Calculated properties

Calculations on ZnNi(CN)4 (zinc tetracyanonickelate(II)) (No. 132) with r²SCAN yield a magnetization M of 0.0 μB per atom.